DFT results

Q: What does PBE give for PbSrSn$_{2}$O$_{6}$ (space group Fm$\bar{3}$m)?
A: The min. optical phonon freq. at Γ (imag. as negative) is -178.2 1/cm.

Q: What does PET-MAD-S 1.6 (machine-learned potential) give for SnSi$_{3}$C$_{4}$ (space group P$\bar{4}$3m)?
A: The min. optical phonon freq. at Γ (imag. as negative) is 231.7 1/cm.

Task: estimate the WC result for NiCuSn$_{2}$ (space group Pnnm).
Answer: min. optical phonon freq. at Γ (imag. as negative) 51.93 1/cm

Q: What does rev-vdW-DF2 give for Hf2SSe3 (space group P3m1)?
A: The min. optical phonon freq. at Γ (imag. as negative) is 30.65 1/cm.